With rMS-RPBEl, we obtain for Ag2LiSbTe4 [I-42m] a ΔH$_{f}$ of -0.2 eV/atom.
Calculations on InSc$_{2}$YAs [P4/mmm] with r2SCAN+rVV10 yield a DOS near E$_{F}$ (about ±0.2 eV) of 0.491 states/eV per atom.
Calculations on TiMo2S8 [P-3m1] (at 1 GPa) with r2SCAN+D3(BJ) yield a calculated smallest valence-to-conduction band gap at the same k-point of 0.322 eV.
Calculations on CuPdLa$_{2}$O$_{6}$ [R$\bar{3}$] (biaxial ε$_{∥}$ = +2%, (0001) plane) with MACE-MPA-0 (machine-learned potential) yield an E$_{strain}$ of 7.441 meV per atom and an average in-plane stress (tensile positive) of 4.712 GPa.
With GFN1-xTB (tight binding), we obtain for Pt$_{2}$TiS$_{2}$Se$_{4}$ [P$\bar{3}$m1] (remark: doubtful: it relaxed to a cell whose proportions differ from the given one's by over 8%) a V/N of 18 Å³/atom.
Calculations on Co$_{2}$Fe$_{2}$Si [R$\bar{3}$m] with PET-OMat-S (machine-learned potential) yield a min. optical phonon freq. at Γ (imag. as negative) of 209.6 cm⁻¹.
Calculations on Cu2Ni3Sn2 [C2/m] (+0.75% biaxial strain in the (001) plane) with DFT-r2SCAN yield a DOS near E$_{F}$ (about ±0.2 eV) of 0.562 states/eV per atom, an E$_{strain}$ of 0.847 meV per atom and an average in-plane stress (tensile positive) of 1.143 GPa.
With DFT (LDA), we obtain for Pd$_{3}$Y$_{2}$Zn [P4/mmm] (biaxial ε$_{∥}$ = -1%, (001) plane) (remark: doubtful: the k-mesh, or the interpolation on it, may be too coarse) a DOS near E$_{F}$ (about ±0.2 eV) of 0.494 states/eV per atom, an E$_{strain}$ of 2.008 meV per atom and an average in-plane stress (tensile positive) of -1.322 GPa.
Calculations on TaLaBa$_{2}$O$_{6}$ [R$\bar{3}$] (biaxial ε$_{∥}$ = -1%, (11$\bar{2}$0) plane) with SevenNet-l3i5 (machine-learned potential) (remark: doubtful: the cells may differ in a second way, such as a distortion that only some of them made, so their differences needn't come from the stated change) yield an E$_{strain}$ of 1.246 meV per atom and an average in-plane stress (tensile positive) of -1.707 GPa.
Calculations on AuAgPt$_{6}$ [P4/mmm] (biaxial ε$_{∥}$ = -3%, (001) plane) with TPSS yield a DOS near E$_{F}$ (about ±0.2 eV) of 0.969 states/eV per atom.
With DFT-PBEsol, we obtain for HgMn$_{4}$O$_{5}$ [I4/m] (FM spin arrangement) a DOS near E$_{F}$ (about ±0.4 eV) of 0.350 states/eV per atom, a spin polarization near the Fermi level of 52.76 % and a largest local magnetic moment (spin contribution) of 4.294 Bohr magnetons.
Calculations on TiW2NiSi4 [Pm] with DFT-PBEsol yield a Debye temperature from elastic constants of 354.8 K.